Simulation summary

* Au5Cu4Al (#123), neutral Cu vacancy (V_Cu) (next to 8 Au and 6 Cu), 40 atoms/cell: optPBE-vdW density of states N(E) averaged over approximately E_F ± 0.4 eV 0.290 states/eV per atom
* Mo2CoNi (#123), neutral Mo vacancy (V_Mo), 32 atoms/cell: r²SCAN density of states N(E) averaged over approximately E_F ± 0.4 eV 0.794 states/eV per atom, degree of spin polarisation around E_F 7.15 %, cell spin magnetic moment 7.298 μB, maximum spin magnetic moment on a single atom 1.378 μB
* LiC2HO2 (P-1), (010) surface, 9.4 Å film: HSE06 conduction band minimum below the vacuum level 2.63 eV
* FeCo2NiB4 (Pm), Al substituting for Fe, 1 in 4: r²SCAN energy of substitution 0.87 eV
* MnPd14Cu (#123), Pt-for-Pd substitution (Pt_Pd) (site 4 of 5), 1/28 substitution: N12 density of states N(E) averaged over approximately E_F ± 0.4 eV 1.410 states/eV per atom, degree of spin polarisation around E_F 3.60 %, cell spin magnetic moment 11.47 μB, maximum spin magnetic moment on a single atom 3.796 μB
* TaNb3C2N2(11-20) surface (#187), t_film = 7.5 Å: r²SCAN average nearest-neighbor distance ⟨d_NN⟩ 2.095 Å, z_max − z_min of the slab's atomic positions 6.062 Å, shortest interatomic distance d_min 1.982 Å
* BaAg2BiAs (#129): GGA-PBEsol volume 25.3 Å³ per atom
* Rh4Co5(110) surface (#139), t_film = 10.8 Å: GGA-PBEsol E_surf 2.60 J/m^2
* BaMgS2(100) surface (#59), t_film = 12.5 Å: HISS calculated direct gap E_g,dir 3.965 eV
* Rb2TlBr3(100) surface (#71), t_film = 9.5 Å: r²SCAN ionisation energy 5.30 eV
* K3ZnH5 (#140): WC hole effective mass m_h* harmonically averaged over directions 1.637 m₀
* La2FeCoGe4 (#6): GGA-PBEsol density of states N(E) averaged over approximately E_F ± 0.4 eV 0.814 states/eV per atom, degree of spin polarisation around E_F -22.94 %, maximum spin magnetic moment on a single atom 1.103 μB
* Ti3Rh6FeCo2 (#12): GGA-PBEsol (remark: not the ground state) bulk modulus K 238 GPa
* CsCuC2 (P42/mmc), N substituting for C, 1 in 16: GAM maximum spin magnetic moment on a single atom 0.057 μB
* Ta4Nb5 (#164): r²SCAN E_f 0.00 eV atom⁻¹
* LaNbO4(010) surface (#36), t_film = 14.6 Å: GGA-PBEsol ionisation energy 6.34 eV
* CaRh3GaGe (#187), Cu-for-Ga substitution (Cu_Ga), 1/6 substitution: N12 (remark: doubtful: it includes the strain energy of another functional's geometry) energy of substitution 1.97 eV
* MgCd2S2Te (#156): r²SCAN volume 27.6 Å³ per atom
* AgAuCl4, Pb substituting for Ag in a sheet, 1 in 6: LDA calculated largest energy gap near the Fermi level 0.841 eV, calculated gap between the highest occupied and lowest unoccupied levels 0.000 eV
* Pd6Bi5AsSb2 (P1), far pair: MS-B86bl density of states N(E) averaged over approximately E_F ± 0.4 eV 0.455 states/eV per atom
* InGa5P3Sb3 (P1), neutral Sb-on-Ga antisite (site 2 of 5), 24-atom cell, from the pure elements: GGA-PBEsol (remark: doubtful) E_f 1.58 eV
* La2Os4Ga3CuC2 (I4mm): HSE06 (remark: doubtful: the cell and its end members may not have kept one structure) alloy formation enthalpy from the P4/mmm parent compounds LaOs2Ga2C and LaOs2Cu2C -66.56 meV atom⁻¹
* Ni2B(111) surface (#225), t_film = 8.3 Å: vdW-DF2 work function Φ 4.58 eV
* IrGaAl4 (#70), Ru-for-Ir substitution (Ru_Ir), 1/4 substitution: vdW-DF2 density of states N(E) averaged over approximately E_F ± 0.4 eV 0.343 states/eV per atom
* Zn3Cd5SeTe7 (Pmm2): Stillinger-Weber (force field) volume 31.0 Å³ per atom
* KAg2VO4(100) surface (#121), t_film = 5.8 Å: PET-MAD-S 1.6+D3(BJ) (machine-learned potential) E_surf 0.53 J/m^2
* PdAgTl2Cl6 (Fm-3m), Pb substituting for Tl, 1 in 8: GGA-PBEsol (remark: doubtful) energy of substitution -0.05 eV
* ScFe4As2 (P42/mnm), (100) surface, 3.5 Å film: LDA work function Φ 4.36 eV
* Au4In3Sn3 (#156): PET-OMat-S (machine-learned potential) G_VRH 17.78 GPa, Young's modulus (Voigt–Reuss–Hill average) 48.58 GPa, C11 76.02 GPa, C12 49.07 GPa, C13 47.37 GPa, C33 113.7 GPa
* CoNiCu3Al5 (#99), Ga-for-Al substitution (Ga_Al) (site 5 of 5), 1/20 substitution: PET-OMat-S (machine-learned potential) energy of substitution 0.57 eV
* InGaSe2 (#156), neutral Se vacancy (V_Se) (site 4 of 4), 32 atoms/cell: HSE06 calculated largest energy gap near the Fermi level 0.971 eV, calculated gap between the highest occupied and lowest unoccupied levels 0.971 eV
* Sr6RhGa2 (#157), neutral Sr vacancy (V_Sr) (11-fold site), 27 atoms per supercell, pure elements as reference: SevenNet-0 (machine-learned potential) E_f 0.51 eV